DFT results

columbium carbide in Fm-3m, Pt_i migration by r2SCAN → Q_Bader(Pt), lowest-energy state -1.10 e, magnetic moment of Pt in the lowest-energy state 0 μB, defect relaxation volume in the ground state 21.9 Å³, closest Pt-C contact in the lowest-energy structure 2.12 angstrom, closest Pt-Nb contact in the lowest-energy structure 2.48 angstrom